Ge-substituted ZrO2 (monoclinic, P21/c) with a Ge cation fraction of 6.25%, stress-free, Zr30Ge2O64 SQS supercell, one configuration | HSE06 (remark: not checked against measurements) | ⟨ε_∞⟩: 4.48